First-principles data

PBE predicts that ordered Hf0.25Ti0.75Si2 (space group C222) (-3.6% biaxial strain parallel to (001), zero out-of-plane strain) has a D(E) averaged from about 0.4 eV below to about 0.4 eV above EF of 0.329 states/eV per atom and an average in-plane stress (tensile positive) of -18.64 GPa. PBE gives Si3C2Ge (space group Cm) (at 9 GPa) a D(E) averaged from about 0.4 eV below to about 0.4 eV above EF of 0.178 states/eV per atom. PBE gives Co2PtPd (space group Cmmm) (no spin) a D(E) averaged from about 0.4 eV below to about 0.4 eV above EF of 2.324 states/eV per atom. LDA predicts that HfMo2ReS8 (space group P3m1) (-1.5% [0001] uniaxial strain) has a D(E) averaged from about 0.4 eV below to about 0.4 eV above EF of 0.284 states/eV per atom and a largest on-site spin moment of 0.001 Bohr magnetons. rev-vdW-DF2 gives ReMoSe4 (space group P2_1/m) a D(E) averaged from about 0.4 eV below to about 0.4 eV above EF of 0.342 states/eV per atom. PBE gives ordered Ta0.5Nb0.5O2 (space group P2_1/c) a D(E) averaged from about 0.4 eV below to about 0.4 eV above EF of 0.439 states/eV per atom. PBE gives Ta6CP5 (space group P2/m) a D(E) averaged from about 0.4 eV below to about 0.4 eV above EF of 0.536 states/eV per atom. PBE+D3(BJ) predicts that Cd6S3Se2Te (space group P4/mmm) (at 6 gigapascals) (remark: doubtful) has a D(E) averaged from about 0.4 eV below to about 0.4 eV above EF of 0.140 states/eV per atom. LDA gives Mo3ReS7Se (space group P3m1) ((0001) biaxial strain, ε = +2%) (remark: doubtful) a D(E) averaged from about 0.4 eV below to about 0.4 eV above EF of 0.273 states/eV per atom and a spin polarisation near the Fermi level of 10.35 %. WC gives Hf2ZrNb3N6 (space group P3m1) a D(E) averaged from about 0.4 eV below to about 0.4 eV above EF of 0.374 states/eV per atom. LDA predicts that MoNb5CN5 (space group P3m1) (at 8 gigapascals) has a D(E) averaged from about 0.4 eV below to about 0.4 eV above EF of 0.482 states/eV per atom. PBE predicts that TaMnB4 (space group P6_3mc) (AFM, alternating (0001) planes) has a D(E) averaged from about 0.4 eV below to about 0.4 eV above EF of 0.411 states/eV per atom and a largest on-site spin moment of 1.300 Bohr magnetons.